zinc-blende GaAs (space group F-43m), interstitial Ta, charge +1, spin 1, about C3v symmetry, nucleus: As with 4 Ga at 2.45 to 2.59 Å and 1 Ta at 2.89 Å, 2.89 Å from the atom with the most spin, mean of 3 alike by PBEsol on HSE06 geometries (remark: the isotropic part lacks core polarization; in a test radical the isotropic part was over 25% off the all-electron value) -> ⁷⁵As isotropic hyperfine coupling constant a_iso -11.1 MHz, axial component T of the As-75 hyperfine tensor (A∥ = a_iso + 2T) 7.02 MHz